DFT results

crystal & symmetry & method & bulk modulus B [GPa] \\
\hline
ordered Zr1.75Ti0.25Ni & Imma, no. 74 & PBEsol & 131 \\
V2Ir2Ge9 & Imm2 & r2SCAN & 99 \\
Sr5La19Bi3S29 & P1, no. 1 & r2SCAN & 64 \\
Al2WCN2 & R3m, no. 160 & r2SCAN & 259 \\